Si-I, scandium interstitial (Sc<sub>i</sub>), spin magnetic moments of 1 and 2 μB in charge states +2 and +1, respectively by HISS (remark: the spin is unsure; such values missed their lab check) → ΔE<sub>rel</sub> at q = +2, initial geometry q = +1 0.07 eV, Huang–Rhys factor for lattice relaxation after the charge-state change +1 → +2, evaluated in charge state +2 2.4, effective vibrational quantum ħΩ at charge +2 along the generalized coordinate Q between charge states +2 and +1 28 meV, ΔE<sub>rel</sub> at q = +1, initial geometry q = +2 0.07 eV, Huang–Rhys factor for lattice relaxation after the charge-state change +2 → +1, evaluated in charge state +1 2.4, effective vibrational quantum ħΩ at charge +1 along the generalized coordinate Q between charge states +2 and +1 28 meV
amorphous gallium zinc oxide with an atomic Ga:Zn ratio of 1:5, Ga atom (bonded to 4 O at 1.83 to 1.90 Å) (the lower in coupling of 2 such), pristine, quenched model 2 by r²SCAN with semicore states (remark: such values missed their lab check; a learned potential made the glass; the sign means little, as η is near 1) → nuclear quadrupole coupling constant C_Q of ⁷¹Ga -12.1 MHz
bixbyite In<sub>2</sub>O<sub>3</sub>, indium-site mercury (Hg<sub>In</sub>), net charge +1, at the In lattice position having 6 O atoms 2.13 to 2.23 Å away by DFT (r2SCAN) (remark: such values missed their lab check) → initial-state O 1s BE shift vs. the perfect crystal (avg. of 2 atoms, 2.0 Å from defect center) 1.65 eV, initial-state O 1s BE shift vs. the perfect crystal (avg. of 2 atoms, 2.1 Å from defect center) 1.43 eV, initial-state O 1s BE shift vs. the perfect crystal (avg. of 2 atoms, 2.5 Å from defect center) -0.08 eV, initial-state O 1s BE shift vs. the perfect crystal (avg. of 2 atoms, 4.6 Å from defect center) 0.46 eV
the gas-phase reaction MnI(CO)5 → Mn(CO)5 + I by ωB97M-V//PBE0-D3(BJ) → BDE_298 221.5 kJ/mol, ΔG<sub>r</sub> at 298 K and 1 bar 179 kJ/mol, ΔG<sub>r</sub> at 500 K and 1 bar 150 kJ/mol, ΔG<sub>r</sub> at 700 K and 1 bar 120 kJ/mol